- monoclinic BeTlCl₃ [#12], (110) face, 20.4 Å film: PBEsol specific surface energy 0.10 J m⁻²
- rhombohedral Hf₆NO [#148], (101̄0) face, 8.0 Å film: SevenNet-l3i5 (machine-learned potential) specific surface energy 1.16 J m⁻²